Simulation summary

Crystal	Symmetry	Case	Functional	Remark	Result
barium oxide Ba2O	P4/nmm	(100)-oriented surface	DFT (r2SCAN)	-	work function φ 2.09 eV
SrPd2Pt3 intermetallic	P6/mmm	(10-10)-oriented surface	DFT (PBEsol)	-	work function φ 3.34 eV
Ag2BiCuSe4	I-42m	-	r2SCAN+rVV10	-	V/N 26.1 Å^3/atom
Nb3Ir intermetallic	Pm-3n	(211)-oriented surface	DFT (r2SCAN)	-	surface energy per unit area 2.82 J m⁻²
hafnium iron silicide Hf2Fe3Si	P63/mmc	(0001)-oriented surface	DFT (r2SCAN)	-	work function φ 3.70 eV
Ca3BN3	P4/mmm	-	G0W0 with the Wannier-Mott model (from r2SCAN)	with the binding by the Wannier-Mott model	calculated optical band gap (G0W0-BSE) 1.58 eV
gadolinium yttrium oxide Gd3YO6	R-3	(12-32)-oriented surface	DFT (r2SCAN)	-	surface energy per unit area 1.34 J m⁻²
CdIn2GeN4	I-42m	-	DFT (r2SCAN)	-	shear modulus G 63 GPa; Young modulus 166 GPa
cerium nickel boride Ce2Ni5B4	C2/m	(001)-oriented surface, treated as non-magnetic	RPBE	-	work function φ 2.72 eV
Y3PdSi2	Pnma	-	DFT (r2SCAN)	-	density 5.18 g/cm^3; energy relative to competing phases 6 meV atom⁻¹; crystal binding energy relative to isolated atoms 5.20 eV atom⁻¹; DOS at the Fermi level 0.46 per eV per atom
rubidium strontium niobium oxide RbSr2Nb3O10	P4/mmm	(001)-oriented surface	DFT (r2SCAN)	may be polar	surface energy per unit area 1.25 J m⁻²
Sb2TeSe2	R-3m	-	r2SCAN+D4	-	K_0 31 GPa
WC-type niobium(III) nitride	-	(10-10)-oriented surface	DFT (r2SCAN)	-	surface energy per unit area 2.87 J m⁻²
lithium hafnium nitride LiHf4N5	I4/m	(001)-oriented surface	r2SCAN+rVV10	-	surface energy per unit area 1.76 J m⁻²
Sb8S3	R-3m	-	r2SCAN+rVV10	-	net spin moment 0.00 μ_B/atom
titanium rhenium boride Ti2ReB2	P4/mbm	(301)-oriented surface	DFT (r2SCAN)	-	work function φ 4.10 eV
Ca8TiGe7O24	P-1	treated as non-magnetic	r2SCANh	-	formation energy per atom -2.61 eV atom⁻¹
scandium iridium molybdenum oxide Sc7IrMo12O48	P1	-	hybrid DFT (HSE06)	-	calculated smallest valence-to-conduction band separation at the same k-point 3.22 eV
Ag8Cd3HfGe4Te12Se4	Cm	(10-1)-oriented surface	r2SCAN+rVV10	-	surface energy per unit area 0.33 J m⁻²
lanthanum iridium germanide La2IrGe2	C2/m	-	DFT (r2SCAN)	-	net spin moment 0.00 μ_B/atom
A15 Mo3Al	Pm-3n	(111)-oriented surface	DFT (r2SCAN)	-	surface energy per unit area 3.31 J m⁻²
bismuth manganese niobium oxide Bi3MnNb12O36	P1	-	DFT (r2SCAN)	-	K_0 86 GPa
calcium magnesium platinum oxide Ca7MgPt24O48	Cmmm	-	DFT (r2SCAN)	-	shear modulus G 74 GPa; Young modulus 197 GPa
ZrCrMn intermetallic	Pm	-	DFT (r2SCAN)	-	formation energy per atom -0.03 eV atom⁻¹
CdAlSbTe	Pmn21	-	HSE06+D3	-	V/N 30.5 Å^3/atom
cadmium zinc selenide Cd2ZnSe3	Cc	-	r2SCAN+rVV10, without spin-orbit coupling, over all directions	-	m_e* 0.11 m_e
Ti3B3N	Cmcm	-	DFT (r2SCAN)	-	density 4.79 g/cm^3; energy relative to competing phases 20 meV atom⁻¹; crystal binding energy relative to isolated atoms 6.63 eV atom⁻¹; DOS at the Fermi level 0.27 per eV per atom
Sc4Sb2O	I4/mmm	-	r2SCAN+rVV10	-	formation energy per atom -1.60 eV atom⁻¹
strontium manganese titanium oxide Sr3MnTi2O9	P-3m1	-	DFT (r2SCAN)	-	net spin moment 0.00 μ_B/atom
titanium tantalum carbide TiTaC2	R-3m	dilute limit of B doping	DFT (r2SCAN)	-	C-site substitutional solution enthalpy of B -0.32 eV; solution energy of B on the C site at saturation 0.76 eV; relaxation volume of B on the C site 1.9 Å3
palladium mercury arsenide Pd5HgAs	P4/mmm	-	DFT (r2SCAN)	-	density 11.74 g/cm^3; energy relative to competing phases -36 meV atom⁻¹; crystal binding energy relative to isolated atoms 3.73 eV atom⁻¹; DOS at the Fermi level 0.35 per eV per atom
MgZr2Be2 intermetallic	P4/mbm	(310)-oriented surface	DFT (r2SCAN)	-	work function φ 3.93 eV